Calculated properties

Within DFT-r2SCAN, SrNi6Sn6 (Immm) is found to have a mean imaginary dielectric constant ε₂ due to interband transitions at wavelengths of 800 to 2500 nm of 33.

Within DFT-r2SCAN, Y₃Au₂Ga₉ (Immm, No. 71) is found to have a mean imaginary dielectric constant ε₂ due to interband transitions at wavelengths of 800 to 2500 nm of 39.

WCo₂Ni (I4/mmm, No. 139) was studied in DFT-r2SCAN, where its mean imaginary dielectric constant ε₂ due to interband transitions at wavelengths of 800 to 2500 nm equals 43.

Sc₆InAs₂Se₃ (C2/m, No. 12) was studied in DFT-r2SCAN, where its mean imaginary dielectric constant ε₂ due to interband transitions at wavelengths of 800 to 2500 nm equals 17.

Ca₂Pd₉Bi (P4/mmm, No. 123) was studied in DFT-r2SCAN, where its mean imaginary dielectric constant ε₂ due to interband transitions at wavelengths of 800 to 2500 nm equals 35.

Ba2Mg4Ge3Bi (P-4m2) was studied in DFT-r2SCAN, where its mean imaginary dielectric constant ε₂ due to interband transitions at wavelengths of 800 to 2500 nm equals 5.2.

Ca4Pd2Pt (R-3m) was studied in DFT-r2SCAN, where its mean imaginary dielectric constant ε₂ due to interband transitions at wavelengths of 800 to 2500 nm equals 35.

Sc₆ZnBi₂ (P6̄2m, No. 189) was studied in DFT-r2SCAN, where its mean imaginary dielectric constant ε₂ due to interband transitions at wavelengths of 800 to 2500 nm equals 22.